Computed values

- organosilicate glass (SiCOH) with CH2 as a quarter of its bridges (modelled as Si32C16O48H32), reaction Si-C + HF → Si-F + H-C of one molecule with one Si-C bond, at one 1.86 Å bond picked for a low transition state, with the attacked Si bonded to 2 O and 2 C, and the leaving C to 2 H and 2 Si at angles of 105°, 106° and 126° to the bond: r2SCAN+rVV10 (remark: this method missed its lab check on reaction energies; the glass is a bond-switching model) ΔG_rxn (25 °C, each gas at 1 bar) -0.92 eV, ΔG_rxn (400 °C, each gas at 1 bar) -0.37 eV, ΔG_rxn (900 °C, each gas at 1 bar) 0.35 eV
- amorphous SiBCN with 8 at.% H (Si28B24N54C8H10 model), reaction Si-C + NH3 → Si-NH2 + H-C of one molecule with one Si-C bond, at one 1.77 Å bond picked for a low transition state and for a low product, with the attacked Si bonded to 2 N and 1 C, and the leaving C to 1 B and 2 Si at angles of 110° and 117° to the bond: r2SCAN+rVV10 (remark: this method missed its lab check on reaction energies; the glass is a bond-switching model; other bonds change too; this glass's gap and easiest reactions may be those of defects; the attacked bond doesn't fully break) ΔG_rxn (25 °C, each gas at 1 bar) -1.98 eV, ΔG_rxn (400 °C, each gas at 1 bar) -1.32 eV, ΔG_rxn (900 °C, each gas at 1 bar) -0.50 eV